r2SCAN meta-GGA run on zinc orthovanadate (Cmce, no. 64) finished: modulus of elasticity in shear = 52 GPa, Young's modulus = 138 GPa
r²SCAN+rVV10 run on Nb₃Ta₄Te₁₄ (C2/m, no. 12) finished: modulus of elasticity in shear = 26 GPa, Young's modulus = 65 GPa
r2SCAN meta-GGA run on C₉Hf₁₃N₇Ta₂W (P4/mmm, no. 123) finished: modulus of elasticity in shear = 186 GPa, Young's modulus = 455 GPa
r²SCAN+rVV10 run on Tl2Sr(SeO4)2 (R-3m) finished: modulus of elasticity in shear = 12 GPa, Young's modulus = 33 GPa
r2SCAN meta-GGA run on CLiS₂V₂ (P3̄m1, no. 164) finished: modulus of elasticity in shear = 80 GPa, Young's modulus = 195 GPa
r2SCAN meta-GGA run on B₄NbTh (Cmmm, no. 65) finished: modulus of elasticity in shear = 173 GPa, Young's modulus = 407 GPa
r²SCAN+rVV10 run on BaO₇Pd₃ (R3̄, no. 148) finished: modulus of elasticity in shear = 33 GPa, Young's modulus = 87 GPa
r2SCAN meta-GGA run on CrHf2N4 (P63/mmc) finished: modulus of elasticity in shear = 94 GPa, Young's modulus = 246 GPa
r2SCAN meta-GGA run on In₂Na₃S₆Y (C2/m, no. 12) finished: modulus of elasticity in shear = 31 GPa, Young's modulus = 78 GPa
r²SCAN+rVV10 run on ordered GaSb₀.₂₅As₀.₇₅ (P3m1, no. 156) finished: modulus of elasticity in shear = 42 GPa, Young's modulus = 105 GPa
r²SCAN+rVV10 run on Zn3AsTe2 (P-3m1) finished: modulus of elasticity in shear = 15 GPa, Young's modulus = 40 GPa
r2SCAN meta-GGA run on Hf2SnN4 (Imma) finished: modulus of elasticity in shear = 91 GPa, Young's modulus = 239 GPa
r2SCAN meta-GGA run on Cd₃MnPd₄ (P2₁/m, no. 11) finished: modulus of elasticity in shear = 47 GPa, Young's modulus = 126 GPa
r2SCAN meta-GGA run on CsRu8Si6As2 (P4/mmm) finished: modulus of elasticity in shear = 67 GPa, Young's modulus = 165 GPa
r2SCAN meta-GGA run on ScHfTi2N4 (R3m) finished: modulus of elasticity in shear = 185 GPa, Young's modulus = 450 GPa
r2SCAN meta-GGA run on S₄Sc₄Se (P1̄, no. 2) finished: modulus of elasticity in shear = 55 GPa, Young's modulus = 135 GPa
r²SCAN+rVV10 run on NaSbN2 (I-42d) finished: modulus of elasticity in shear = 34 GPa, Young's modulus = 89 GPa
DFT (PBEsol) run on Mo₂Pd (P2₁/m, no. 11) finished: modulus of elasticity in shear = 87 GPa, Young's modulus = 236 GPa
r²SCAN+rVV10 run on BeCdP₈Zn₂ (C2, no. 5) finished: modulus of elasticity in shear = 45 GPa, Young's modulus = 113 GPa
r2SCAN meta-GGA run on K8Sr8BiV7O32 (P1) finished: modulus of elasticity in shear = 32 GPa, Young's modulus = 81 GPa
r2SCAN meta-GGA run on platinum(II) sulfate (P4₂/m, no. 84) finished: modulus of elasticity in shear = 18 GPa, Young's modulus = 46 GPa
r2SCAN meta-GGA run on La2O2(O2) (C2/m) finished: modulus of elasticity in shear = 53 GPa, Young's modulus = 141 GPa
r2SCAN meta-GGA run on Ir₂MgS₄ (Fd3̄m, no. 227) finished: modulus of elasticity in shear = 45 GPa, Young's modulus = 120 GPa
r2SCAN meta-GGA run on Rh5IrAs3 (Amm2) finished: modulus of elasticity in shear = 49 GPa, Young's modulus = 136 GPa